| formula | space group | theory | bulk modulus B [GPa] |
|---|---|---|---|
| BiCuBa | P6_3/mmc | r²SCAN+rVV10 | 45 |
| Ta3HfC4 | Pm-3m | r2SCAN | 316 |
| InHg2Ac | Fm-3m | r²SCAN+rVV10 | 60 |
| Bi2MoO6 | Pca21 | r2SCAN | 46 |
| CsAsF4 | P21 | r2SCAN | 15 |
| La3SbN2 | Pmmn | r²SCAN+rVV10 | 74 |
| MoZr2Si2 | P4/mbm | r2SCAN | 172 |
| ErFe5Al7 | Imm2 | r2SCAN | 123 |
| Cu2YGe2 | I4/mmm | PBEsol | 114 |
| Ag8Se | Cmmm | r²SCAN+rVV10 | 95 |
| Ni5Na4O10 | P-1 | r²SCAN+U | 122 |
| Ge2Sb2Se5 | P-3m1 | r²SCAN+rVV10 | 42 |